When an SnS-type monolayer of Pb2STe (Pb and S above, Pb and Te below) (uniform polarization reversal at fixed lattice) is calculated with HSE06 on r2SCAN+rVV10 geometries (remark: not checked against measurements; not at this method's own saddle), the E_barrier (polarization switching) is 43.60 meV per 4-atom cell.

When monolayer Sn2SSe in the SnS structure, Sn and S on top, Sn and Se at the bottom (fixed-lattice uniform reversal) is calculated with DFT-LDA (remark: not checked against measurements), the E_barrier (polarization switching) is 6.73 meV per 4-atom cell.

We ran DFT-LDA on an SnS-type monolayer of SnGeSe2 (Ge and Se above, Sn and Se below) (fixed-lattice uniform reversal) (remark: not checked against measurements) and found that its E_barrier (polarization switching) is 29.24 meV per 4-atom cell.

When an SnS-type monolayer of SnGeS2 (Ge and S above, Sn and S below) (fixed-lattice uniform reversal) is calculated with r2SCAN+rVV10 (remark: not checked against measurements), the E_barrier (polarization switching) is 424.43 meV per 4-atom cell.

We ran r2SCAN meta-GGA on PbSnSeTe in SnS-type monolayer form, Sn and Te up, Pb and Se down (fixed-lattice uniform reversal) (remark: not checked against measurements) and found that its E_barrier (polarization switching) is 8.26 meV per 4-atom cell.